Formula & Space group & Case & Theory & Remark & Energy of substitution [eV] \\
\hline
InAsS4 & I-4, no. 82 & Ge_{As} defect, 1 out of 5 & hybrid DFT (HSE06) & doubtful: it includes the strain energy of another functional's geometry & 0.6 \\
WMoCuAl9 & P312, no. 149 & Ga_{Al} defect (site 4 of 4), 1 out of 27 & optB88-vdW & doubtful: it includes the strain energy of another functional's geometry & 0.4 \\
AuGeAs2 & I-42d, no. 122 & Cu_{Au} defect, 1 out of 8 & DFT (PBEsol) & - & -0.1 \\
CaY3 & P-6m2, no. 187 & Zr_{Y} defect (next to 12 Y), 1 out of 27 & PET-MAD-S 1.6 (machine-learned potential) & - & 0.4 \\
Ga7AlTe4Se4 & P3m1, no. 156 & Pb_{Ga} defect (site 5 of 7), 1 out of 21 & rVV10 & - & 1.4 \\
6H-Ba4Ta2O9 & P6_3/m, no. 176 & Ge_{Ta} defect, 1 out of 4 & SevenNet-l3i5 (machine-learned potential) & - & 6.2 \\
epsilon-GaSe & - & Rh_{Ga} defect (site 1 of 2), 1 out of 16 & TM & doubtful: it includes the strain energy of another functional's geometry & 2.2 \\
Hf5S2Se6Te2 & P3m1, no. 156 & P_{Te} defect (site 1 of 2), 1 out of 6 & HSE06+D3(BJ) & doubtful: it includes the strain energy of another functional's geometry & 1.3 \\
ZnTe & F-43m & Pd substituting for Zn, 1 in 16 & PET-OMat-S (machine-learned potential) & - & 1.3 \\
Pt2Te3 & C2/m, no. 12 & Ag_{Pt} defect (next to 6 Te), 1 out of 12 & hybrid DFT (HSE06) & - & 2.2 \\
Ba2RhCu2 & R-3m, no. 166 & Zn_{Cu} defect, 1 out of 14 & MACE-MPA-0 (machine-learned potential) & - & -0.5 \\
CaH2PbO2Br2 & Cm, no. 8 & F_{O} defect (3-fold site), 1 out of 8 & SevenNet-l3i5 (machine-learned potential) & - & 0.3 \\
ScPt6Zn & P4/mmm, no. 123 & Cd_{Zn} defect, 1 out of 4 & PET-OMAD-S (machine-learned potential) & - & 0.6 \\
TiS3 & P2_1/m, no. 11 & Li_{Ti} defect, 1 out of 8 & hybrid DFT (HSE06) & doubtful: it includes the strain energy of another functional's geometry & 4.9 \\
Mg3V2O8 & Cmce, no. 64 & Hf_{V} defect, 1 out of 4 & DFT (PBEsol) & - & 0.5 \\
MgCd3Zn2Se6 & Cm, no. 8 & S_{Se} defect (site 4 of 6), 1 out of 18 & hybrid DFT (HSE06) & doubtful: it includes the strain energy of another functional's geometry & -0.1 \\
MgVO3 & Cmcm & N substituting for O (2-fold site), 1 in 24 & DFT (r2SCAN) & - & 3.5 \\
Li3HTeO4 & P2_1/m, no. 11 & Pb_{Li} defect (site 1 of 2), 1 out of 12 & HSE06+D3(BJ) & doubtful: it includes the strain energy of another functional's geometry & 5.2 \\
TiS2 & P-3m1, no. 164 & Cu_{Ti} defect, 1 out of 9 & rVV10 & - & 5.1 \\
IrPtNi2Al4 & Cm, no. 8 & Cu_{Ni} defect (next to 8 Al, 4 Ir, 1 Ni and 1 Pt), 1 out of 8 & PET-OMat-S (machine-learned potential) & - & 0.7 \\
ScZrTe & P4/nmm, no. 129 & Hf_{Sc} defect, 1 out of 8 & r²SCAN+SOC & doubtful: it includes the strain energy of another functional's geometry & 1.2 \\
L12 TiIr3 & Pm-3m & In substituting for Ti, 1 in 8 & MACE-MPA-0 (machine-learned potential) & - & 3.3 \\
Sc3Cu2Zn3 & P-62m & Hg substituting for Zn, 1 in 9 & OFR2 & doubtful: it includes the strain energy of another functional's geometry & -0.2 \\
Pd3In & Pm-3m & Nb substituting for In, 1 in 8 & DFT (r2SCAN) & doubtful & -0.8 \\